First-principles data

formula & case & theory & remark & result \\
\hline
amorphous InGaZnO4 of low density (4.75 g/cm³) & O atom (bonded to 1 In, 1 Ga and 1 Zn; 3.17 Å from the defect) at an O vacancy holding two H (charge 0; as two H on metals; the missing O was bonded to 2 In, 1 Ga and 1 Zn; nearest metals In at 2.0 Å, Ga at 2.3 Å, In at 2.5 Å, Zn at 2.5 Å and Zn at 3.4 Å) & DFT (r2SCAN) & such values missed their lab check; a learned potential made the glass & quadrupole coupling C_Q of ¹⁷O 6.25 MHz; field-gradient asymmetry η 0.29 \\
a-In–Ga–Zn–O with cation ratio In:Ga:Zn = 2:1:1 & O atom (bonded to 1 In and 2 Ga at 1.89 to 2.17 Å), defect-free, quenched sample 5 & r2SCAN with semicore states & such values missed their lab check; a learned potential made the glass & quadrupole coupling C_Q of ¹⁷O 5.73 MHz \\